Simulation summary

Mg3BiSb(10-11) surface (P3m1), top layer Mg, then Bi, from the bulk band edges / hybrid DFT (HSE06) / electron affinity: 3.3 eV
olivine-type MgAl2S4, sulfur vacancy (VS), 8d site (0.16, 0.5, 0.24) / DD-RSH-CAM / charge-state transition level (2+/0) referenced to the VBM: 2.81 eV / charge-state transition level (2+/0) under the CBM: 1.92 eV / charge-state transition level (0/-) referenced to the VBM: 4.30 eV / charge-state transition level (0/-) under the CBM: 0.43 eV / charge-state transition level (-/2-) referenced to the VBM: 4.64 eV / charge-state transition level (-/2-) under the CBM: 0.09 eV
HfZrO4 (Pc), Y on Hf's site, an ordered alloy / PBE0 (remark: the host may rearrange around Y_Hf(+1)) / charge-state transition level (+/0) referenced to the VBM: 0.84 eV
UO2(OH)2(010) surface (Cmce), top layer OH, then O / r2SCAN+rVV10 / perpendicular relaxation of the outermost oxygen atoms away from the slab's central plane: 0.00 Å / perpendicular relaxation of the outermost hydrogen atoms away from the slab's central plane: 0.00 Å